Calculated properties

When dipotassium monoxide [Pnma] is calculated with mBJ, the reciprocal of the direction-averaged inverse hole effective mass is 4.481 m_0.
When Ca₂PbTe₃ [P3̄m1] is calculated with LDA (VWN), the reciprocal of the direction-averaged inverse hole effective mass is 0.312 m_0.
When InAl2P3 [Imm2] (on the lattice of InAl2As3) is calculated with GGA-PBEsol, the reciprocal of the direction-averaged inverse hole effective mass is 0.256 m_0.
When Na₂MgC₂O₆ [R3̄m] is calculated with r²SCAN, the reciprocal of the direction-averaged inverse hole effective mass is 1.696 m_0.
We ran TASK on Ba₂MgSe₃ [Immm] and found that its reciprocal of the direction-averaged inverse hole effective mass is 0.676 m_0 and its median energy of optical transitions is 7.521 eV.
When ScGaAlN₃ [Imm2] is calculated with r²SCAN, the reciprocal of the direction-averaged inverse hole effective mass is 0.516 m_0.
When Sc3In3Al2N8 [P2/m] is calculated with r2SCAN+D3(BJ) (remark: doubtful), the reciprocal of the direction-averaged inverse hole effective mass is 0.607 m_0.
When Ge4Sn2SeTe5 [P3m1] is calculated with r²SCAN, the reciprocal of the direction-averaged inverse hole effective mass is 0.497 m_0.
We ran r2SCAN+D3(BJ)+SOC on NaAlSiSe₄ [I4̄] and found that its reciprocal of the direction-averaged inverse hole effective mass is 1.159 m_0.
We ran GGA-PBEsol on Rb₂Pt [Fm3̄m] (remark: doubtful) and found that its reciprocal of the direction-averaged inverse hole effective mass is 5.244 m_0.
When LiTeO₃F [C2/m] is calculated with HSE06+D3(BJ) (remark: doubtful), the reciprocal of the direction-averaged inverse hole effective mass is 4.738 m_0.
When In2Al3P2As3 [R3m] is calculated with LDA, the reciprocal of the direction-averaged inverse hole effective mass is 0.225 m_0.
When BeZnGe₂N₄ [I4̄] is calculated with r²SCAN, the reciprocal of the direction-averaged inverse hole effective mass is 0.525 m_0.
When Ca₂TeI₂ [R3̄m] is calculated with optB88-vdW, the reciprocal of the direction-averaged inverse hole effective mass is 0.569 m_0, the G_Hill is 10.70 GPa, the Young's modulus (Voigt–Reuss–Hill average) is 27.13 GPa, the C11 is 44.08 GPa and the C12 is 12.14 GPa.
When palladium diarsenide [C2/c] is calculated with GGA-PBEsol (remark: doubtful: the gap is so narrow that the bands may be inverted), the reciprocal of the direction-averaged inverse hole effective mass is 0.312 m_0.
We ran GGA-PBEsol on GaAsS₄ [I4̄] (remark: doubtful) and found that its reciprocal of the direction-averaged inverse hole effective mass is 0.843 m_0.
When MgZn2SSe2 [Cmc21] is calculated with r²SCAN, the reciprocal of the direction-averaged inverse hole effective mass is 0.467 m_0 and the highest Γ-point phonon frequency of the simulation cell is 340.5 cm-1.
When Cs₂MgC₂O₆ [R3̄m] is calculated with optB88-vdW (remark: doubtful: it relaxed to a cell whose proportions differ from the given one's by over 8%), the reciprocal of the direction-averaged inverse hole effective mass is 1.971 m_0.
We ran LDA on ordered Ga₀.₈₇₅Al₀.₁₂₅Se [P3m1] and found that its reciprocal of the direction-averaged inverse hole effective mass is 0.252 m_0.
When TlHgFCl2 [P21/m] is calculated with rev-vdW-DF2 (remark: doubtful), the reciprocal of the direction-averaged inverse hole effective mass is 1.560 m_0.
We ran AK13 on CaTlSeCl [R3m] and found that its reciprocal of the direction-averaged inverse hole effective mass is 1.123 m_0.
We ran GLLB-SC on ordered Zn₀.₅Cd₀.₂₅Hg₀.₂₅S [P4̄2m] and found that its reciprocal of the direction-averaged inverse hole effective mass is 0.344 m_0.
When TlRbHgTe [F4̄3m] is calculated with r²SCAN, the reciprocal of the direction-averaged inverse hole effective mass is 1.075 m_0 and the median energy of optical transitions is 2.945 eV.
We ran r²SCAN on Pt3S4Se2 [P3m1] and found that its reciprocal of the direction-averaged inverse hole effective mass is 1.027 m_0.
We ran r²SCAN on ordered Sc₀.₄In₀.₂Al₀.₂Ga₀.₂N [Cm] and found that its reciprocal of the direction-averaged inverse hole effective mass is 0.658 m_0, its highest Γ-point phonon frequency of the simulation cell is 702.9 cm-1 and its ΔE_mix vs. C2/m Sc₂InAl₂N₅ and C2/m Sc₂InGa₂N₅ is 1.881 meV per atom.
When ordered In₀.₂Al₀.₈N [I4̄m2] is calculated with HSE06 (remark: doubtful), the reciprocal of the direction-averaged inverse hole effective mass is 0.805 m_0.
When BaSrCa₂Bi₂O [I4mm] is calculated with r²SCAN, the reciprocal of the direction-averaged inverse hole effective mass is 0.233 m_0.
When SnGe2O6 [P-31m] is calculated with WC (remark: doubtful), the reciprocal of the direction-averaged inverse hole effective mass is 2.225 m_0.
We ran r²SCAN on CaSnSb₂O₈ [Cmmm] and found that its reciprocal of the direction-averaged inverse hole effective mass is 1.673 m_0.
When Cs2SnGeF2Br4 [Pm] is calculated with LDA, the reciprocal of the direction-averaged inverse hole effective mass is 0.840 m_0.
When Sr3Zn3Bi2AsH3 [R3] is calculated with LDA+U, the reciprocal of the direction-averaged inverse hole effective mass is 0.574 m_0 and the ΔE_mix vs. P3m1 SrZnBiH and P3m1 SrZnAsH is 8.344 meV per atom.
When NaScCuAgCl₆ [R3] is calculated with AM05, the reciprocal of the direction-averaged inverse hole effective mass is 3.312 m_0 and the highest Γ-point phonon frequency of the simulation cell is 304.4 cm-1.